Relaxed structures from a DFT study of the etch step *Ga + *NH + HCl(g) + H2O(g) → *Ga-Cl + *NH-H + H2O(g) (HCl splitting its H-Cl bond over Ga and NH, with H2O as the proton's relay) on GaN(10-10), with one F on each top Ga and one H on each top N

They can include metastable forms, forms that only their symmetry keeps from distorting, and reference structures, such as a clean host or a free molecule. Many lattices were held, and may come from another functional. Learned potentials proposed many of the starting structures, and made any amorphous part.

A slab (1 Cl, 12 F, 48 Ga, 13 H and 48 N atoms), relaxed in r2SCAN+rVV10 with the first 60 atoms held:
122
Lattice="10.8451 0 0 -4.9375 9.0948 0 0 0 27.5" pbc="T T F"
F 1.775 0.061 6
F 4.566 1.578 6.001
F 7.358 3.093 6.001
F -0.695 4.609 6
F 2.098 6.124 6
F 4.89 7.641 6
H 8.356 1.256 6.646
H 0.303 2.772 6.646
H 3.095 4.287 6.646
H 5.887 5.803 6.646
H -2.166 7.319 6.646
H 0.626 8.835 6.646
Ga 1.409 0.734 7.594
N 8.537 0.923 7.599
Ga 4.201 2.25 7.594
N 0.484 2.439 7.599
Ga 6.993 3.766 7.594
N 3.276 3.954 7.599
Ga -1.06 5.282 7.594
N 6.068 5.47 7.599
Ga 1.732 6.798 7.594
N -1.985 6.986 7.599
Ga 4.524 8.314 7.594
N 0.807 8.502 7.599
Ga 6.811 0.772 8.478
N 3.098 0.953 8.52
Ga -1.242 2.288 8.478
N 5.89 2.469 8.52
Ga 1.55 3.803 8.478
N -2.163 3.984 8.52
Ga 4.343 5.319 8.478
N 0.629 5.5 8.52
Ga -3.71 6.835 8.478
N 3.421 7.016 8.52
Ga -0.918 8.351 8.478
N -4.632 8.532 8.52
Ga 0 0 10.344
N 7.122 0.198 10.312
Ga 2.792 1.516 10.345
N -0.931 1.714 10.311
Ga 5.585 3.032 10.345
N 1.862 3.23 10.311
Ga -2.469 4.547 10.345
N 4.654 4.746 10.312
Ga 0.324 6.063 10.344
N -3.399 6.262 10.312
Ga 3.116 7.579 10.344
N -0.607 7.778 10.311
Ga 5.423 0 11.237
Ga 8.214 1.516 11.238
Ga 0.162 3.032 11.237
Ga 2.954 4.548 11.237
Ga 5.746 6.063 11.238
Ga -2.307 7.579 11.237
N 1.7 0.198 11.264
N 4.492 1.714 11.264
N 7.284 3.23 11.265
N -0.769 4.745 11.264
N 2.023 6.261 11.264
N 4.816 7.777 11.264
Ga 1.396 0.757 13.098
N 8.518 0.955 13.07
Ga 4.189 2.275 13.099
N 0.465 2.472 13.072
Ga 6.978 3.79 13.101
N 3.257 3.987 13.071
Ga -1.073 5.307 13.1
N 6.051 5.506 13.076
Ga 1.719 6.824 13.099
N -2.003 7.02 13.075
Ga 4.511 8.335 13.099
N 0.786 8.536 13.076
Ga 6.819 0.761 13.994
N 3.096 0.958 14.027
Ga 9.605 2.278 13.987
N 5.886 2.474 14.032
Ga 1.557 3.792 13.99
N 8.677 3.992 14.028
Ga 4.349 5.305 13.993
N 0.627 5.508 14.03
Ga -3.699 6.821 14.006
N 3.418 7.02 14.028
Ga -0.914 8.337 14.002
N -4.633 8.533 14.024
N 7.126 0.202 15.82
N 9.913 1.71 15.812
N 1.865 3.229 15.821
N 4.649 4.743 15.82
N -3.39 6.263 15.84
N -0.615 7.781 15.839
Ga 10.833 0.012 15.853
Ga 2.79 1.534 15.858
Ga 5.578 3.051 15.872
Ga 8.37 4.557 15.869
Ga 0.316 6.089 15.864
Ga 3.109 7.599 15.864
N 1.707 0.185 16.727
Ga 0.17 3.013 16.709
N 7.3 3.195 16.749
N -0.74 4.716 16.721
N 2.042 6.236 16.749
N 4.837 7.742 16.739
Ga 8.229 1.498 16.758
N 4.508 1.686 16.752
Ga 2.964 4.533 16.753
Ga 5.756 6.039 16.753
Ga -2.3 7.567 16.797
Ga 0.501 9.081 16.756
H 1.533 0.496 17.689
H 4.321 2.024 17.704
H 7.156 3.524 17.712
H -0.929 4.968 17.699
H 1.86 6.58 17.7
H 4.65 8.089 17.688
F 8.668 0.748 18.317
F 3.269 3.81 18.35
F 0.942 8.421 18.348
F 0.437 2.363 18.378
F 6.042 5.318 18.351
Cl -1.992 7.003 18.851
F -1.729 3.436 19.123
H -0.976 2.863 19.152
